Calculated properties

compound & case & method & remark & result \\
\hline
clean Ru(0001) surface & Cl atom (in Cl2MoO; bonded to Mo) of the adsorbed product of the step MoO2Cl2 → MoOCl2* + O*, 0.99 nm⁻² coverage & r2SCAN ΔSCF on r2SCAN+rVV10 geometries & not checked against measurements; the product may have lower forms & ΔE_B(Cl 2p3/2) relative to Mo-bonded Cl in MoO2Cl2 gas with the surface's pre-adsorption work function added -3.45 eV; initial-state contribution to the Cl 2p3/2 core-level shift relative to Cl bonded to Mo in gas-phase MoO2Cl2, with the work function of the adsorbate-free surface added -0.98 eV; Cl 2p3/2 final-state shift (screening part only) vs. Mo-bonded Cl in MoO2Cl2(g), after adding the adsorbate-free surface work function -2.47 eV \\
α-cristobalite SiO2(101) with 4.9 single silanols per nm² & Cl atom (in Cl2H3HfN2; bonded to Hf; one of 2 alike) of the adsorbed product of the step O-HfCl3* + N2H4 → O-HfCl2(NHNH2)* + HCl (earlier: HfCl4 binds at O-H and loses Cl as HCl), coverage 0.61 per nm² & PBEsol ΔSCF on r2SCAN+rVV10 geometries & not checked against measurements; the product may have lower forms & chemical shift ΔE_b of the chlorine 2p3/2 binding energy relative to chlorine bonded to hafnium in HfCl4 vapour -1.65 eV \\
clean Ir(111) surface & Cl atom (in Cl3Si; bonded to Si; one of 2 alike) of reacted Si2Cl6 (split into Cl2Si (on Ir), Cl3Si (on Ir) and Cl (on Ir)), 0.98 nm⁻² coverage & PBEsol ΔSCF on r2SCAN+rVV10 geometries & not checked against measurements; other products may be lower & ΔE_B(Cl 2p3/2) relative to Si-bonded Cl in Si2Cl6 gas with the surface's pre-adsorption work function added -1.89 eV \\
bare Si(100), with buckled dimers (p(2×2)) & Cl atom (bonded to Si of the surface) of reacted Si2Cl6 (split into Cl5Si2 (on Si) and Cl (on Si)), coverage 0.85 per nm² & HSE06 ΔSCF on r2SCAN+rVV10 geometries & not checked against measurements; other products may be lower & chemical shift ΔE_b of the chlorine 2p3/2 binding energy relative to chlorine bonded to silicon in Si2Cl6 vapour -2.50 eV \\